Computed values

r2SCAN+U predicts that CsCr3O8 (cesium chromium oxide) in #147 has a shear modulus of 21 GPa and a Young's modulus of 47 GPa.

r2SCAN predicts that intermetallic ScPdBe2 in #225 has a shear modulus of 60 GPa and a Young's modulus of 156 GPa.